Computed values

ordered PbHf0.5Ti0.5O3 (P4mm) / GW (G0W0@PBE) / computed band gap 2.8 eV
Ga3V3N8 (P-6) / SevenNet-0 (machine-learned potential) / lowest optical phonon at the zone centre (negative if imaginary) -68.83 cm⁻¹
AgLiTaNbO6 (R3), +1% strain applied along the [0001] axis / PBE / volume 12 Å³/atom
SnCO4 (C2) / PBE / mean electron effective mass 0.62 m_e
zircon-type scandium(III) phosphate, +1.5% strain applied along the [110] axis / PBEsol (remark: doubtful) / hole mass (harmonic mean over directions) 2.515 m_e
ordered Cd0.8Zn0.2Te (Imm2) / PET-OMAD-S (machine-learned potential) / volume 33 Å³/atom
Pb2Si4C3Ge3 (P3m1) / PET-OMAD-S (machine-learned potential) / bulk modulus 90 GPa
Ca3Ag3PBi2 (P-6) / LDA / formation energy -0.7 eV/atom
TiGeSi2N4O2 (P1) / LAK (remark: doubtful) / hole mass (harmonic mean over directions) 3.007 m_e
PbSiP2 (P3m1) / PET-OMAD-S+D3(BJ) (machine-learned potential) / formation energy 0.1 eV/atom
AuAlO2 (P3m1) / r2SCAN+rVV10 (remark: doubtful) / density of states within about 0.2 eV of the Fermi level 0.370 states/eV per atom
α-cristobalite aluminium orthophosphate / MACE-MPA-0 (machine-learned potential) / formation energy -2.8 eV/atom; vs experiment: AlPO4 (phase not stated): formation enthalpy = -1733.8 kJ/mol (single crystal, 298 K)